Computed values

Ca2La2Pd2CuAg in Cm, #8, P = 0.5 GPa / HSE12s+SOC / DOS near EF (about ±0.2 eV): 0.574 states/eV per atom
Nb2Re2S7Te in Pm, #6, uniaxial strain ε = +1% along [010] / HSE06+D3 / calculated bandgap: 1.03 eV